Computed values

rhombohedral Mg2STe (space group R3m), Cu_i^{0} defect, 64 atoms per supercell by DFT (PBEsol) -> calculated widest gap near the Fermi level 1.334 eV, calculated gap between filled and empty levels 0.000 eV
Ag2HgSnS2Se2 (space group C2) by HSE06 hybrid DFT -> calculated widest gap near the Fermi level 0.726 eV, calculated gap between filled and empty levels 0.726 eV
Be2Zn3S3Se2 (space group R3m), neutral Zn vacancy (next to 3 S and 1 Se), 70-atom cell by HSE06 hybrid DFT -> calculated widest gap near the Fermi level 3.018 eV, largest spin moment on one atom 0.204 μB
GaTi2N MAX phase, In_Ga defect, site fraction 1/8 by r2SCAN+SOC -> density of states within about 0.4 eV of the Fermi level 0.426 states/eV per atom
tetragonal Hf3Si2 (space group P4/mbm), Fe_Hf defect (6-fold site), site fraction 1/18 by DFT-LDA -> density of states within about 0.4 eV of the Fermi level 0.648 states/eV per atom, spin polarisation near the Fermi level -0.73 %, net spin moment of the cell 1.355 μB, largest spin moment on one atom 1.774 μB
tetragonal Zr3Ge2 (space group P4/mbm), V_Zr^{0} defect (6-fold site), 30 atoms per supercell by SCAN -> density of states within about 0.4 eV of the Fermi level 0.693 states/eV per atom
monoclinic AlIn3As2Sb2 (space group Cm), Si_Sb defect (site 1 of 4), site fraction 1/8 by rev-vdW-DF2 (remark: doubtful: it includes the strain energy of another functional's geometry) -> substitution energy 0.92 eV
triclinic LiCl2(100) surface (space group P-1), film thickness 14.0 Å by HISS -> electron affinity 3.59 eV
GeSi4C2 (space group Cm), neutral Si vacancy (site 7 of 8), 42-atom cell by OFR2 -> density of states within about 0.4 eV of the Fermi level 0.166 states/eV per atom
tetragonal CuKO (space group I4/mmm) by AK13 -> calculated widest gap near the Fermi level 2.339 eV, calculated gap between filled and empty levels 2.339 eV
tetragonal Al2CoRu2 (space group I4/mmm) by HSE06 hybrid DFT -> net magnetic moment 0.60 μB/atom
tetragonal Al4CuIr3(110) surface (space group P4/mmm), film thickness 10.5 Å by r2SCAN meta-GGA -> mean distance to the nearest neighbour 2.535 Å, distance between the film's outermost nuclei 8.729 Å, shortest distance between two atoms 2.488 Å
monoclinic AgPt3 (space group C2/m), Pt_Ag^{0} defect, Ag-rich environment, 36 atoms per supercell by r2SCAN meta-GGA -> formation energy 0.20 eV
cubic Zn4RhSc (space group F-43m), Zn_Rh^{0} defect, 24 atoms per supercell by r2SCAN meta-GGA -> mean outward shift of the defect site's first shell of neighbours 0.016 Å, largest shift of a host atom 0.019 Å
cubic palladium diselenide, Sn_Pd defect, site fraction 1/8 by HSE06 hybrid DFT -> density of states within about 0.4 eV of the Fermi level 0.456 states/eV per atom
cubic Ru2HfGe (space group Fm-3m) by r2SCAN meta-GGA -> formation energy -0.70 eV/atom
triclinic AlGaSTeSe (space group P1) by DFT (PBEsol) -> hole mass (harmonic mean over directions) 0.424 m_e, shear modulus (Hill average) 18.91 GPa, Young's modulus (Hill average) 46.61 GPa, highest zone-centre vibration of the computed cell 461.0 cm⁻¹, energy of mixing from GaAlSSe2 and GaAlSTe2 in the Cc structure 7.446 meV/atom, Poisson's ratio (Hill average) 0.233
tetragonal CdBeGe2As4 (space group I-4), Al_Cd defect, site fraction 1/5 by r2SCAN meta-GGA -> substitution energy -0.20 eV
orthorhombic CuAg (space group Cmmm) by r2SCAN meta-GGA -> density of states within about 0.2 eV of the Fermi level 0.274 states/eV per atom
cubic Al2Co (space group Fm-3m) by LDA (VWN) -> density of states within about 0.4 eV of the Fermi level 0.591 states/eV per atom
triclinic Ga3In5As4Sb4 (space group P1) by r2SCAN meta-GGA -> calculated gap between filled and empty levels 0.000 eV
Ta2W5 (space group R-3m) by r2SCAN+SOC -> formation energy -0.10 eV/atom
tetragonal SnNbTa(100) surface (space group I4mm), film thickness 5.3 Å by HSE06 hybrid DFT -> calculated band gap 0.00 eV
L21 InCu2Y(110) surface, film thickness 9.2 Å by HISS -> calculated band gap 0.00 eV
La6CSb2, (111) film, ≈12-Å-thick layer with the outermost La substituted by Gd, indices in the ordered crystal's lattice basis by r2SCAN meta-GGA -> density of states within about 0.2 eV of the Fermi level 0.743 states/eV per atom, spin polarisation near the Fermi level 23.96 %, largest spin moment on one atom 7.067 μB
hexagonal Cu4Ti3Si2 (space group P-62m) by HSEsol -> density of states within about 0.4 eV of the Fermi level 0.336 states/eV per atom
orthorhombic Ti13Ba2O22 (space group Cmce) by DFT-LDA (remark: doubtful: it includes the strain energy of another functional's geometry) -> formation energy -3.35 eV/atom
hexagonal BiInMg14 (space group P-6m2), V_Mg^{0} defect (next to 1 Bi, 1 In and 10 Mg), 48-atom cell, μi = μi(pure element) by HSE06 hybrid DFT (remark: doubtful: it includes the strain energy of another functional's geometry) -> formation energy 0.51 eV
Hf3Co4Si4 (space group Immm), neutral Si-on-Co antisite, 33-atom cell, from the pure elements by DFT (PBEsol) -> formation energy 0.56 eV
triclinic V3S5 (space group P-1), Hf_V defect (site 2 of 4), site fraction 1/12 by r2SCAN meta-GGA (remark: doubtful: it includes the strain energy of another functional's geometry) -> substitution energy -1.65 eV
monoclinic Cd3Mg3S4Te2 (space group Cm) by DD-r2SCANH -> calculated widest gap near the Fermi level 2.347 eV, calculated gap between filled and empty levels 2.347 eV
Fe2Ga2S5 (space group P-3m1) by v2-sregTM (remark: not the ground state) -> net magnetic moment 0.87 μB/atom